DFT results

Compound & Symmetry & System & experimental value & Method & Remark & net spin moment [μB per atom] \\
\hline
Ru-Rh-Co compound RuRhCo & I4mm, tetragonal & - & - & BEEF-vdW & doubtful & 0.3 \\
CrIr4 & - & (110) film, about 8 Å thick ({210} on the underlying cubic axes), with Co for the outermost Ir & - & PBEsol+SOC & - & 0.4 \\
GdPtP (gadolinium platinum phosphide) & P$\bar{6}$m2, hexagonal & (11$\bar{2}$0) surface, thickness t = 10.3 Å & - & DFT-PBEsol & - & 2.3 \\
Pd-Ni compound PdNi & C2/m, monoclinic & (001) surface, thickness t = 8.6 Å & - & DFT-r2SCAN & - & 0.6 \\
Fe-Pd compound Fe$_4$Pd$_5$ & I4/mmm, tetragonal & (110) surface, thickness t = 11.3 Å & - & GAM & - & 1.6 \\
Ti-Pt-Al compound TiPt$_2$Al & - & (110) thin film, ~8 Å thick, outermost Al replaced by In & - & DFT-PBEsol & - & 0.0 \\
Mn-Co compound MnCo$_5$ & P4/mmm, tetragonal & (110) surface, thickness t = 5.2 Å & - & HSE03 & - & 2.2 \\
Fe2Pd12ZnHg & I4/mmm & - & - & DFT (LDA) & - & 0.5 \\
V-Pt compound VPt$_7$ & I4/mmm, tetragonal & (100) surface, thickness t = 5.8 Å & - & DFT-PBEsol & - & 0.0 \\
CrAl & Imma & (110) surface, 8.6 Å film & - & DFT-r2SCAN & doubtful & 0.3 \\
NiTaO$_4$ (nickel tantalum oxide) & I4$_1$md, tetragonal & (110) surface, thickness t = 4.6 Å & - & DFT-PBEsol & - & 0.2 \\
monoclinic cerium niobate & - & - & - & PBEsol+SOC & - & 0.2 \\
Cu$_2$CrSiSe$_4$ & Fmm2, orthorhombic & - & - & SOGGA11 & - & 0.5 \\
Tb-Tl compound TbTl$_3$ & Pm$\bar{3}$m, cubic & (111) surface, thickness t = 5.4 Å & - & DFT-r2SCAN & not the ground state & 1.5 \\
Pd-Ag compound Pd$_8$Ag & - & (100) thin film, ≈8-Å-thick layer, film plane {110} in the underlying cubic frame, outermost Pd exchanged for Co & - & DFT-PBEsol & - & 0.9 \\
1T-vanadium diselenide & - & - & - & DFT (LDA) & - & 0.2 \\
Er-Au-Sn compound ErAuSn & P6$_3$mc, hexagonal & - & - & DFT-r2SCAN & - & 1.0 \\
Fe-Co-Pt-Ni compound Fe$_2$CoPtNi$_2$ & P4mm, tetragonal & (110) surface, thickness t = 5.5 Å & - & DFT-r2SCAN & - & 1.7 \\
Co$_3$TlInO$_8$ (cobalt thallium indium oxide) & Cm, monoclinic & - & - & DFT-r2SCAN & - & 0.1 \\
europium oxyfluoride (EuOF) & R$\bar{3}$m, rhombohedral & - & - & PBEsol+SOC & - & 2.0 \\
Co2P2O7 & C2/m & (110) surface, 10.0 Å film & - & HSE12 & - & 0.5 \\
SrAgCrTe$_3$ (strontium silver chromium telluride) & P2$_1$/m, monoclinic & - & - & PBEsol+SOC & - & 0.5 \\
TbIr₂Si₂ & P4/nmm, tetragonal & - & - & MVS & - & 1.2 \\
FePt3 & P63/mmc & - & FePt3 (disordered fcc, Fm-3m): saturation moment per atom = 1 μB (disordered by cold working, low temperature) & TASK & - & 1.3 \\